tetragonal AuMn2 in I4/mmm, No. 139 was studied in r2SCAN + SOC, where its magnetocrystalline anisotropy K equals -9.71 MJ/m³ and its magneto-crystalline anisotropy energy E_MCA equals -1.4 meV per magnetic atom.
Within r²SCAN, orthorhombic Mg2SnZn2 in Cmmm, No. 65 is found to have a Zn 3d projected DOS at the Fermi level (states/eV per Zn atom) of 0.006, a Sn 5s projected DOS at the Fermi level (states/eV per Sn atom) of 0.056 and a Sn 5p projected DOS at the Fermi level (states/eV per Sn atom) of 0.38.
Within r2SCAN+U shifted to the HSE06 gap, monoclinic CuLa2MnO6 in C2/m, No. 12 is found to have a RI at 589 nm (vibration direction 46° from a) of 2.38, a n (E ∥ b, λ = 589 nm) of 2.42 and a n (λ = 589 nm, E at 12° to c) of 2.47.
KTlCrO4 in Cmcm was studied in r²SCAN, where its average volume per atom equals 18.4 Å3/atom.
Within r2SCAN shifted to the HSE06 gap, tetragonal KO2PaSe in P4mm, No. 99 is found to have a refractive index in the long-wavelength limit of 2.17, an ε_inf of 4.69, a refractive index at 589 nm of 2.27, a birefringence in the long-wavelength limit of 0.357, a Δn at 589 nm of 0.467 and an Abbe no. of 13.
tetragonal Ag2AuPd in P4/mmm, No. 123 was studied in r²SCAN, where its average volume per atom equals 16.7 Å3/atom.
monoclinic ordered RuAs0.5P1.5 in Pm, No. 6 was studied in r²SCAN, where its principal EFG component Vzz at the As site equals -18.5 ×10²¹ V/m², its EFG asymmetry parameter η at the As site equals 0.91, its magnitude of e²qQ/h at the As site equals 139 MHz and its highest zero-field quadrupole resonance frequency of the As nuclei equals 78.6 MHz.
orthorhombic AlSc4Zr in Cmmm, No. 65 was studied in r²SCAN, where its average volume of scandium atoms by Bader partitioning equals 18.5 Å³, its average volume of zirconium atoms by Bader partitioning equals 30.0 Å³ and its average volume of aluminum atoms by Bader partitioning equals 31.0 Å³.
Within r²SCAN, cubic CuNi2Sb in Fm-3m, No. 225 is found to have a spectral position of the reflectivity minimum of 640 nm and a dip reflectance of 26 %.
tetragonal Pd3Te in I-4, No. 82 was studied in r²SCAN, where its bulk modulus B equals 135 GPa.
orthorhombic O20P6V3 in C222_1, No. 20 was studied in r2SCAN+U, where its total magnetic moment per atom equals 0.17 μ_B/atom.
monoclinic Au4Cu5Mn in C2/m, No. 12 was studied in r²SCAN, where its electronic density of states at the Fermi level N(EF) equals 0.29 per eV per atom.
Within r²SCAN, cubic AuHfMgZn in F-43m, No. 216 is found to have a volume-normalised absorption cross-section of a small spherical particle in water over 400–700 nm of 19 μm²/μm³ and a volume-normalised absorption cross-section of a small spherical particle in water over 700–1350 nm of 5.4 μm²/μm³.
Within r2SCAN+rVV10, Cs2Mg3Br8 in C2/m is found to have a formation energy per atom of -1.79 eV atom⁻¹.
rhombohedral CoNaO6Sr3 in R-3c, No. 167 was studied in r2SCAN+U, where its DOS effective mass md* of the conduction band equals 6.9 m0, its effective density of states in the conduction band at 300 K equals 4.5e+20 cm^-3, its gap to the next-higher conduction band in the same spin channel equals 0.00 eV, its hole eff. mass equals 3.6 m0, its hole DOS mass mdh equals 7.0 m0 and its Nv at 300 K equals 4.7e+20 cm^-3.
Ag3NbS4 in Pmn21 was studied in r²SCAN, where its modulus of rigidity equals 9.5 GPa, its modulus of elasticity in tension equals 26.8 GPa, its lateral contraction ratio ν equals 0.42, its mass per unit volume equals 4.83 g cm⁻³, its bulk modulus B equals 51.2 GPa and its universal anisotropy factor AU equals 0.35.